DFT results

Calculations on SrAg2Ge2 in I4/mmm (r2SCAN structure) with PBEsol yield a ρ₀λ product along a (constant mean free path approximation) of 18.9 ×10⁻¹⁶ Ω m², a (ρ₀λ)_c, constant mean free path of 11.4 ×10⁻¹⁶ Ω m² and a constant-mean-free-path ρλ (harmonic mean over the three principal axes) of 15.5 ×10⁻¹⁶ Ω m². Calculations on Li₂CuSn in F4̄3m, cubic (r2SCAN structure) with r²SCAN yield a resistivity–mean free path product, constant-λ approximation of 11.1 ×10⁻¹⁶ Ω m².